Simulation summary

crystal, case, functional, cell parameter a [angstrom]
rock salt GaN with Sc on 12.5% of the cation sites, "stress-free, one quasi-random Ga42Sc6N48 cell", PBEsol, 4.257